crystal & symmetry & system & theory & result \\
\hline
Sn2S3Se & Imm2 & +2.4% uniaxial strain along [100], other dimensions held & GGA-PBEsol & strain-induced change in total energy 2.889 meV per atom; applied uniaxial stress (σ > 0 for tension) 1.804 GPa \\
ordered Ge0.5Si0.5O2 & Cmmm & +3% biaxial (001) strain at constant perpendicular cell length & rigid-ion Morse (force field) & strain-induced change in total energy 27.00 meV per atom; average in-plane stress (tensile positive) 14.53 GPa \\
B2 NiMn & Pm-3m & - & GGA-PBE & total magnetic moment per atom 2.18 μ_B/atom \\
IrPt2NiSi2 & R-3m & P = 2 GPa & r2SCAN+rVV10 & N(E) within ~0.2 eV of E_F 0.569 states/eV per atom \\